Computed values

Ca single atom + V_S(top) + V_S(bottom), nearest pair, in free-standing 1T-PtS2 monolayer
functional: rev-vdW-DF2 on r2SCAN+rVV10 geometries
remark: the same calculation in r2SCAN+rVV10 missed its lab check; the empty opening is metastable
E_bind at the most favourable binding site, free-atom reference, positive when bound: 4.69 eV
ETS − E_free atom for penetration through the sheet: -2.37 eV
energy at the most stable site relative to an adatom on the pristine sheet: -2.05 eV
energy of the penetration transition state referenced to the adatom on the pristine sheet: 0.27 eV

solid Pt(C8H5F3NO)2 (C8H5F3NO has SMILES [O-]C(=Cc1ccccn1)C(F)(F)F), molecular crystal, space group P-1, 2 formula units per primitive cell
functional: rev-vdW-DF2
remark: this method missed its lab check on differences between like compounds; melting and decomposition are ignored; this method overstates metal-organics' vapor pressures, on average over tenfold; this functional's sublimation energies depend on the pseudopotentials
log₁₀(P_sat/Pa) at 25 °C: -7.0
log₁₀(P_sat/Pa) at 150 °C: 0.3
log₁₀(P_sat/Pa) at 200 °C: 2.1
log₁₀(P_sat/Pa) at 250 °C: 3.6
sublimation point at 1 Torr: 474 K

reaction IrCl(CO)3* → Ir(CO)3* + Cl* on Si-terminated IrSi(011) (axes b < a < c) precovered with 7.6 Cl per nm², lateral cell area: 1.57 nm²
functional: harmonic transition-state theory on r2SCAN+rVV10//rev-vdW-DF2
remark: the same calculation in rev-vdW-DF2 missed its lab check on clean surfaces' barriers; the barrier may be far too high, as the path may not begin at the reactant's lowest pose; the layer rearranges into a higher form than its reference, and a lower one may exist; may be too fast, as any rise to the separated fragments isn't counted
log₁₀ of the reaction probability per gas-surface collision at 300 °C, without blocking by the layer: -5.2

aqueous cleavage of the Si-O bond of Si(CH2OH)(OH)2-OSiH3 (a cluster model of a low-k film or a silane's monolayer) by HF2⁻, 3 additional explicit H₂O, etchant at 1 mol L⁻¹, associative reaction path
functional: ωB97M-V/SMD//B3LYP-D4
remark: this method missed its lab check
electronic energy of the reactant complex relative to the isolated reactants: -61.1 kJ/mol
electronic energy of transition state 1 (silicon–fluorine bond formation) referenced to the infinitely separated reactants: -38.8 kJ/mol
electronic energy of the intermediate adduct with respect to the isolated reactants: -52.7 kJ/mol
electronic energy of TS2 (Si-O bond cleavage and H transfer) relative to the separated reactants: -26.3 kJ/mol
electronic energy change from the isolated reactants to the product complex: -56.3 kJ/mol

4H-SiC(000-1), with one H on each top C atom, after replacing 3.1 H per nm² by I, 0.98 nm² cell
functional: HSE06//r2SCAN+rVV10
remark: on the hexagonally stacked one of this polytype's two terraces; r2SCAN+rVV10 missed its lab check on level shifts
HOMO level of the slab's upper half relative to vacuum: -5.53 eV
lowest empty level of the top half of the slab, measured from vacuum: -2.18 eV

reaction Al(iPr-amd)(C2H5)2* → Al(iPr-amd)(C2H5)* + C2H5* on Al-terminated Ni2Al3(10-11), iPr-amd: N,N'-diisopropylacetamidinate
functional: harmonic transition-state theory on RPBE//rev-vdW-DF2
remark: the reactant is unbound in this method, so this means little
base-10 logarithm of the forward reaction rate constant in s⁻¹ at 200 °C: 2.0
base-10 logarithm of the forward reaction rate constant in s⁻¹ at 300 °C: 3.9
base-10 logarithm of the forward reaction rate constant in s⁻¹ at 400 °C: 5.3

Al3Zr [I4/mmm], freestanding 2 nm (101) film, D0_23 structure, 41-layer slab, both surfaces Al-terminated, cut plane 0.49 Å above the next Al layer, T = 300 K, current along [010]
functional: PBEsol on rescaled r2SCAN geometries
remark: not checked against measurements
ballistic conductance divided by width (Gb/W): 9.35 G₀/nm
Sharvin conductance per unit cross section GSh/A: 0.364 ×10¹⁵ S/m²
ballistic conductance per unit area relative to bulk: 0.824
fraction of bulk conductivity at the same constant scattering time: 0.451

SiO2 on 4H-SiC(0001) and (000-1), added Sb atom (bonded to 3 O at 1.94 to 2.01 Å; 4.8 Å into the amorphous SiO2 from the interface at the Si face (0001) of 4H-SiC) at a Si dangling bond (backed by three O) with Sb in place of the Si (charge 0; 4.8 Å into the amorphous SiO2 from the interface at the Si face (0001) of 4H-SiC) in a stack
functional: r2SCAN ΔSCF on HSE06 geometries
remark: atoms' shifts narrowly missed their lab check; one small model of the interface
difference of the Sb 3d binding energy from that of gaseous SbH3 (the solid's counted from the valence band maximum of 4H-SiC, and the gas's from the vacuum level): -6.11 eV

monoclinic HfO2, zirconium-titanium pair (ZrHf–TiHf), charge -2, spin 1, about C1 symmetry, nucleus: O with 1 Zr at 1.96 Å, 1 Hf at 2.05 Å and 1 Ti at 2.14 Å, 2.14 Å from the atom with the most spin
functional: HSE
a_iso(¹⁷O): 3.58 MHz
electron–nuclear dipolar coupling constant T for ¹⁷O (A∥ = A_iso + 2T): 0.26 MHz
quadrupolar coupling constant χ of oxygen-17: -0.47 MHz
EFG asymmetry (Vxx − Vyy)/Vzz: 0.66
Voronoi atomic spin population ρ: 0.041 electrons
atomic s spin population ρs (PAW sphere): -0.001 electrons

tetragonal (P42/nmc) HfO2 co-doped with 3.12 at.% Sr and 3.12 at.% W (cation basis), no applied stress, one SQS realization with cell contents Hf30SrWO64
functional: r2SCAN+rVV10
remark: the tetragonal cell is distorted, and is tetragonal only on average
effective coordination number (ECN) of Sr: 7.8
average first-shell bond length of Sr: 2.431 Å
effective coordination number (ECN) of Hf: 6.6
average first-shell bond length of Hf: 2.133 Å
effective coordination number (ECN) of W: 4.9
average first-shell bond length of W: 1.875 Å

F2 adsorbed on hydroxylated wurtzite ZnO(10-10), with 3.0 terminal OH, 3.0 bridging OH and 3.0 H2O per nm², coverage 0.75 per nm², intact
functional: r2SCAN+rVV10
remark: at best metastable, as a reacted form is lower in r2SCAN+rVV10
sum of the net atomic Bader charges over the adsorbate: -0.19 e
VL shift upon adsorption: 0.38 eV

F occupying the oxygen site in a-InGaZnO4 cooled from the melt at 3 K/ps, 3-fold O site, pre-defect distances 1.84/1.86 Å to Ga and 2.20 Å to In
functional: HSE
remark: a learned potential made the glass; not checked against measurements; one site in one model
Fermi level, counted upwards from the conduction band minimum, at which the ion takes two electrons and parts into a neutral O vacancy and a distant ion (charge +1): 0.46 eV

BP (F-43m) with Si on 3.12% of the P sites (1.3×10²¹ cm⁻³), periodic array of neutral dopants, at the undoped r2SCAN lattice, no spin-orbit coupling
functional: r²SCAN
remark: the same calculation in HSE06 missed its lab check
calculated energy gap change due to doping, between the band edges of host character: -0.090 eV

wz-ZnO:Na,B with 4.17% Na and 4.17% B as percentages of all cation sites, zero stress, single Zn44Na2B2O48 SQS, homogeneous polarization switching via the nonpolar h-BN-like phase
functional: LDA
remark: the same calculation in r2SCAN+rVV10 missed its lab check; real films switch at far lower fields
forward-switching intrinsic Ec, from the steepest gradient of the energy–polarization path: 24.2 MV/cm
backward intrinsic coercive field (maximum-slope estimate from the switching path): 24.1 MV/cm

Ti2AlC [P63/mmc], chlorine diffusing interstitially, fast-diffusion direction, which lies in the (001) plane, HCl/H2 atmosphere at 1 bar per gas, dilute-limit model excluding compound formation
functional: PBEsol + harmonic transition-state theory on rescaled r2SCAN geometries and vibrations
remark: not checked against measurements; one saddle of the network is mostly a move of host atoms, with an assumed prefactor; a lower path may have been missed
common logarithm of the permeability coefficient in atoms per metre per second at 100 °C: -16.9
common logarithm of the permeability coefficient in atoms per metre per second at 400 °C: -1.5
common logarithm of the permeability coefficient in atoms per metre per second at 800 °C: 5.8

amorphous InGaZnO_x (In/Ga/Zn molar ratio 2/3/1), O atom (bonded to 1 In and 2 Ga; 2.81 Å from the defect) at an O vacancy holding one H (charge +1; as H on metal; the missing O was bonded to 1 In, 2 Ga and 1 Zn; nearest metals Ga at 2.0 Å, Zn at 2.1 Å, In at 2.3 Å, Ga at 2.4 Å and Ga at 3.4 Å)
functional: HSE06 on r2SCAN geometries
remark: such values missed their lab check; a learned potential made the glass; includes a lasting rearrangement of the glass
C_Q(¹⁷O): 5.97 MHz